First-principles data

formula  system  functional  remark  infrared intensity (per cell, field normal to the surface) [km/mol]
amorphous SiO2 with 4.1 OH/nm²  band of the scissor of SiH2 bonded to two O (one mode per cell) at the reacting site after the step O-H* + O-SiH3* → (O)2SiH2* + H2 (earlier: SiH3(NiPr2) binds at O-H and loses NiPr2 as HNiPr2), lateral cell size 1.5 nm²  rev-vdW-DF2  not checked against measurements; one small patch, and a learned potential made the glass; the product may have lower forms  100
otherwise H-covered Si(001)-2×1, with its top layer of Ge  band of the wag of BH2 bonded to two Ge (one mode per cell) at the reacting site after the step B2H6(g) → BH3* + BH3(g) (at the two atoms of one dimer (bare Ge and bare Ge)), lateral cell size 2.4 nm²  rev-vdW-DF2  not checked against measurements; the product may have lower forms  0.8